First-principles data

With r2SCAN+rVV10, we obtain for atomic Fe on single-layer graphene (isolated adatom) (remark: functionals disagree on its spin) a minimum adatom–C distance in the ground-state adsorption geometry of 2.39 angstrom, a height h at the preferred adsorption site, above the top atom of the clean surface of 1.94 angstrom, a Bader charge in the ground-state adsorption site of 0.33 e and an abs(μ_spin) on the adatom (Hirshfeld, lowest site) of 4.01 μB.